At the HSE06 without spin-orbit coupling, at 300 K level, BiSe2 [C2/m] (carriers: holes) shows a hole density-of-states effective mass (HSE06, no SOC) of 0.63 m₀.

At the r2SCAN level, orthorhombic Ge2LiSr [Pnma] shows a volume of 23.0 A^3/atom.

According to rev-vdW-DF2, trigonal AsN2Th2 [P-3m1] has a ΔEf of -1.58 eV atom⁻¹.

At the r2SCAN level, orthorhombic CuLuSe3Sr [Cmcm] shows a crystal density of 6.56 g/cm3, an E_compound − E_competing phases of -31 meV atom⁻¹ and an E_coh of 4.69 eV atom⁻¹.

According to r2SCAN+DMFT at 600 K with a fixed double counting, monoclinic Fe8Ga2Ge [C2/m] has a relative resistivity variation (assumed scattering rate 1/τ → 0.1/τ) of 2 %, a DMFT-calculated S²/ρ in the PM phase at 600 K of 0.1 μW/(cm K²) and a paramagnetic DMFT electronic thermal conductivity at 600 K of 9.9 W/m·K.

At the r2SCAN level, Pd5Au2 [C2/c] shows a total magnetic moment per atom of 0.18 μB per atom.

At the G₀W₀@r2SCAN level, tetragonal CdHf [P4/nmm] shows a τe at 2 eV (G₀W₀) of 7.3 fs, a single-shot GW inelastic MFP of excited electrons at 2 eV of 3.8 nm, a single-shot GW inelastic MFP of excited electrons at 5 eV of 0.7 nm, a hot-hole lifetime at 2 eV (G0W0) of 4.0 fs and a hot-hole inelastic mean free path λh at 2 eV from one-shot GW of 1.9 nm.

At the r2SCAN with the coupling to phonons level, LaRhAuGe2 [P4/nmm] shows an electronic specific heat coefficient γ calculated with r2SCAN of 8.57 mJ/(mol K²).

According to HSE06, rhombohedral ordered In0.5Ga0.5O [R-3m] has a volume of 12.6 A^3/atom.

According to Slack's formula on r2SCAN's elastic constants, tetragonal O4Sr2Zr [P4_2/ncm] has a lattice thermal conductivity at room temperature from the Slack model of 4.04 W/m·K.

At the HSE06 with spin-orbit coupling where it matters, at 300 K level, orthorhombic SeSi [Cmc2_1] shows an n-type DOS effective mass md* at the HSE06 level of 0.72 m₀.

According to r2SCAN, from the optical spectrum, cubic PtTiZn2 [Fm-3m] has a Drude plasma frequency of 2.90 eV.

At the r2SCAN+rVV10 level, Cs2TeO3 [P321] shows a volume of 25.6 A^3/atom.

According to r2SCAN, the (0001) surface plane of hexagonal MoRu7 [P-6m2] has a surface energy σ of 2.73 J/m^2.

At the r2SCANh level, monoclinic Ca7O19W4 [C2/m] shows a ΔEf of -2.88 eV atom⁻¹.

At the r2SCAN, with a whole hole level, cubic BrCrCu6O8 [Fm-3m] shows a cross-section σ at the first oxygen K-edge NEXAFS peak with a full 1s hole of 0.901 Mb.

At the Boltzmann equation in PBEsol level, chalcopyrite As2MgSn (temperature: 300) shows a mean κL at room temperature (BTE, PBEsol) of 8.83 W/m·K, a smallest principal value of the PBEsol BTE lattice thermal conductivity tensor at room temperature of 8.60 W/m·K, a max/min anisotropy ratio of κ_lat at room temperature from Boltzmann transport calculations using the PBEsol functional of 1.08, a mean relative phonon linewidth at room temperature (BTE, PBEsol) of 1.05 % and a κC/(κP + κC) at room temperature (PBEsol phonon BTE) of 1.36 %.

According to r2SCAN, orthorhombic Ga5La2Rh3 [Ibam] has a ρph(300 K) along the most conductive axis of 65.21 micro-ohm cm.

At the r2SCAN+rVV10 level, the (31-1) surface of Y3Te2S2 [C2/m] shows a surface energy σ of 0.55 J/m^2.

According to the Bethe-Salpeter equation (on r2SCAN's bands), hexagonal Ca4H14Mg3 [P-62m] has a BSE binding energy of the lowest singlet exciton of 0.537 eV, a ΔEST of 125.0 meV, a first bright exciton's oscillator strength in its most strongly absorbed polarisation of 1.2 per nm³, a total oscillator strength f_tot of the first bright exciton of 0.80 per nm³, an E(first non-dark singlet) − E(S1) of 0.000 meV and an E(first bright exciton) − E(S1) of 0.000 meV.

At the HSE06 level, cubic ordered Sn0.125Si0.875 [P-43m] shows a calculated electronic band gap of 0.71 eV.

At the HSE06 level, tetragonal ordered Cd0.5Zn0.5S [P-4m2] shows a calculated electronic band gap of 2.54 eV.

According to r2SCAN+rVV10, trigonal InS3Sn [P-31m] has a crystal density of 4.46 g/cm3, an E_compound − E_competing phases of 156 meV atom⁻¹ and an E_coh of 3.56 eV atom⁻¹.

At the r2SCAN level, trigonal Bi2LiRh [P-3m1] shows a crystal density of 9.67 g/cm3, an E_compound − E_competing phases of 42 meV atom⁻¹, an E_coh of 3.21 eV atom⁻¹ and an electronic DOS g(EF) of 0.51 per eV per atom.

According to r2SCAN+rVV10, tetragonal Cd2InNaTe4 [I-42m] has a calculated electronic band gap of 1.36 eV.

According to r2SCAN, the (211) surface plane of cubic PdSi64 [P-43m] (remark: may be polar) has a surface energy σ of 1.53 J/m^2.

At the r2SCAN level, Tm3Cu4Ge4 [Immm] shows a bulk elastic modulus of 113 GPa.

At the r2SCAN level, the (21-31) surface plane of hexagonal Ir3Ni2Tb [P6/mmm] (spin-unpolarized) shows a surface energy σ of 2.36 J/m^2.

At the r2SCAN, from the Fermi surface level, tetragonal AlNbPd2 [P4/mmm] shows a direction-averaged plasma frequency of 5.92 eV.

According to r2SCAN, Nd3Cu4Si4 [Immm] (remark: 4f moments left out) has a total magnetic moment per atom of 0.00 μB per atom.

According to r2SCAN, Li6TaNbTe8 [P-4m2] has a volume of 36.5 A^3/atom.

At the r2SCAN level, SrPtZn4 [P-6m2] shows a total magnetic moment per atom of 0.00 μB per atom.